r²SCAN+U predicts that Rb2Mn(HPO4)(H2PO4)F2 (P21) has a formation energy of -2.26 eV/atom.
r²SCAN+rVV10 predicts that K3PaPu3Se8 (R-3m, #166) has a formation energy of -1.79 eV/atom.
r²SCAN+rVV10 gives BaSn6Bi2 (C2/m, #12) a formation energy of -0.20 eV/atom.
r²SCAN+U predicts that KCrP2O7 (P2_1/c, #14) has a formation energy of -2.56 eV/atom.
r2SCAN meta-GGA gives CaAg3Al5 (Cmcm, #63) a formation energy of -0.13 eV/atom.
r2SCAN meta-GGA gives CdPdTeO6 (P-31c, #163) a formation energy of -1.00 eV/atom.
r2SCAN meta-GGA predicts that LaRh2Zn2 (I4/mmm) has a formation energy of -0.59 eV/atom.
r²SCAN+rVV10 gives C10H8N2O2S (P-1, #2) a formation energy of -0.06 eV/atom.